crystal & case & theory & remark & result \\
\hline
amorphous In-Ga-Zn oxide (In:Ga:Zn = 3:1:2) & O atom (neighbours Ga at 1.93 Å (which has 5 O), In at 2.13 Å (6 O), In at 2.16 Å (6 O), Zn at 2.31 Å (5 O)), defect-free, quenched sample 1, 1 eV broadening, energy scale calibrated to ZnO's measured peak & r2SCAN with half a core hole & not checked against measurements; a learned potential made the glass & σ_peak (O K-edge absorption, 1st of 3 peaks) 0.92 Mb; σ_peak (O K-edge, 2nd of 3 peaks) 0.94 Mb; O K-edge XANES peak cross-section (peak 3 of 3) 1.18 Mb \\
interstitial O in amorphous In-Ga-Zn oxide (In:Ga:Zn = 1:4:1) & at a site where it rests at charge 0 as a peroxide ion, with O bonded to Ga at 1.84 Å, Zn at 2.04 Å, and O bonded to In at 2.22 Å, Ga at 2.28 Å & hybrid DFT (HSE06) & a learned potential made the glass; not checked against measurements, and a related check on crystals missed; a single hole may be bound too weakly; one site in one model; includes a lasting rearrangement of the glass; a lower form of another sort isn't counted & (−/0) thermodynamic transition level below the conduction band edge 1.01 eV; (2−/−) thermodynamic transition level below the conduction band edge 2.13 eV; (−/0) thermodynamic transition level above the valence band edge 1.75 eV; (2−/−) thermodynamic transition level above the valence band edge 0.63 eV \\
SiGe (F-43m) with C replacing 3.7% of the Si atoms (8.7×10²⁰ cm⁻³) & periodically doped ordered alloy, neutral impurities, r2SCAN cell parameters from before doping, excluding SOC & HSE06 on r2SCAN geometries & not checked against measurements & CB velocity ratio (doped/undoped, corrected for zone folding, at the EF expected for 1 e⁻ per dopant) 0.93; retained spectral weight (unfolded conduction band, at the level for 1 electron/dopant) 92 %; C character of the conduction band at the Fermi level corresponding to one electron per dopant 3.8 %; replaced-atom character of the undoped conduction band at the energy corresponding to a filling of one electron per dopant 1.7 % \\
Zn and Hf co-doped wurtzite GaN (8.33% and 8.33% of cation sites, respectively) & (0001) growth plane, 0% biaxial strain, one quasi-random Ga40Zn4Hf4N48 simulation cell, free of domain walls & DFT-LDA & not checked against measurements & 33 component of the piezoelectric stress tensor e 1.23 C/m2; 31 component of the piezoelectric stress tensor e -0.53 C/m2; 15 component of the piezoelectric stress tensor e -0.30 C/m2; e31,f -0.94 C/m2 \\